Computed values

orthorhombic CaLi2GeSe2S2 (Fmm2, #42) was studied in r²SCAN+SOC, where its formation energy from the elements equals -1.31 eV/atom.
Measurements on unstrained VB2 (P6/mmm) find a density of 5.05 g/cm³. VB2 (R-3m) (-0.8% uniaxial strain along [0001]) was studied in r²SCAN, where its lattice parameter a equals 2.936 angstrom, its c-axis lattice parameter equals 19.86 angstrom, its density equals 4.877 g/cc, its mean NN distance equals 1.870 angstrom, its d_min(B–first shell) equals 1.696 angstrom and its longest B–X distance (X = first-shell neighbor) equals 1.792 angstrom.
Within rev-vdW-DF2, tetragonal ordered Ge0.375Si0.625 (P-4m2, #115) (+2.4% (110) biaxial strain) is found to have an E_strained − E_unstrained of 10.87 meV per atom and a ⟨σ_∥⟩ (tension positive) of 3.273 GPa.
Within GGA-PBEsol, orthorhombic AlRu5W2 (Amm2, #38) is found to have a lowest optical phonon frequency at Γ (imaginary shown as negative) of 83.68 1/cm, an electron-phonon coupling constant λ of 0.524 and an electron mean free path λ (300 K) of 3.068 nm.
MgB2SeS3 (Cm) was studied in r²SCAN, where its mean atomic volume equals 18.2 Å³ per atom.
thortveitite-type In2Si2O7 was studied in HSE, where its formation energy from the elements equals -2.40 eV/atom.
Within WC, triclinic ordered CdGe0.5Si0.5As1.5P0.5 (P1, #1) (remark: doubtful: it includes the strain energy of another functional's geometry) is found to have a formation energy from the elements of -0.08 eV/atom.
cubic Ra2NaO6Br (Fm-3m, #225) (-0.5% (001) biaxial strain) was studied in HSE, where its calculated minimum direct energy gap equals 2.855 eV.
Within GGA-PBEsol, tetragonal MgHf (P4/nmm, #129) is found to have a density of states N(E) averaged over approximately E_F ± 0.2 eV of 0.517 states/eV per atom, a ⟨v_F⟩ of 4.318 10⁵ m/s, an intraband plasma frequency ω_p (isotropic average) of 3.982 eV, an in-plane Drude plasma frequency of 4.400 eV, a Drude plasma energy ħω_p along the c axis of 2.974 eV and an orientation-averaged ρλ product of 18.80 10⁻¹⁶ Ω m².
tetragonal ordered PdAl0.5Ga0.5 (P4/mmm, #123) was studied in HSE12 (remark: without LO-TO splitting), where its highest phonon wavenumber at q = 0 (without LO–TO splitting) equals 243 1/cm.
Ti3S4Se2 (P3m1) was studied in r²SCAN (remark: doubtful: it includes the strain energy of another functional's geometry), where its formation energy from the elements equals -1.45 eV/atom.
Within WC, cubic IrTiP (F-43m, #216) is found to have a mean atomic volume of 15.9 Å³ per atom.